SnPb₇Se₈ (P1̄), Sn_{Se}⁰ defect (site 4 of 4), pure-element reservoirs, 32-atom supercell | r2SCAN (remark: doubtful) | E_f: 2.8 eV
Bi₂Sb₂S₃Te₃, V_{Te}⁰ defect (6-fold site) in a sheet, pure-element reservoirs, 20-atom supercell | r2SCAN+rVV10 | E_f: 1.4 eV
AuNaCs₂F₆ (I4/mmm) | OFR2 | calculated widest band gap in the vicinity of the Fermi level: 3.026 eV | calculated gap between the highest occupied and lowest unoccupied levels: 1.257 eV
CrSc₂SbO₈ (Cmmm), Hf_{Sc} defect, on 1 of 8 sublattice sites | r2SCAN | net magnetic moment of the simulation cell (spin only): 5 Bohr magnetons | largest local magnetic moment (spin contribution): 1.438 Bohr magnetons
TiWNb₂C₄ (R3m) | PBEsol | C33: 554.2 GPa | C44: 246.1 GPa | Poisson's ratio (Voigt–Reuss–Hill average): 0.228 | polycrystalline longitudinal elastic wave velocity vl: 8.142 km/s | polycrystalline shear wave velocity: 4.832 km/s | Debye characteristic temperature from elastic data: 726.9 K
Rh₆ZrGe₄ (P6̄m2) | PBEsol | bulk modulus K: 217 GPa
mullite-type Fe₄Bi₂O₉, P_{O} defect (site 1 of 4), on 1 of 18 sublattice sites | HSE06 (remark: not the ground state) | largest local magnetic moment (spin contribution): 4.247 Bohr magnetons
Ag₂SiTe₃ (Cm), Hg_{Ag} defect, on 1 of 12 sublattice sites | OFR2 (remark: doubtful: it includes the strain energy of another functional's geometry) | substitution energy E_sub: 0.5 eV
CuSr₂O₂ClI (I4mm), (100) surface, 5.9 Å thin film | HISS | electronic density of states near the Fermi level (within about 0.2 eV): 0.145 states/eV per atom
AlK₂F₆, (101̄0) slab, around 10 Å in thickness, indices relative to the ordered structure's axes, outermost K exchanged for Rb | HSE06 | electronic density of states near the Fermi level (within about 0.2 eV): 0.756 states/eV per atom
Al3Sb2As (Cmcm) | OFR2 | electronic density of states near the Fermi level (within about 0.4 eV): 0.315 states/eV per atom | ΔH_mix relative to AlAs (P63/mmc) and AlSb (P63/mmc): 13.06 meV per atom
CaRu₂BSnSi (P4mm) | HSE06 | calculated bandgap energy: 0.0 eV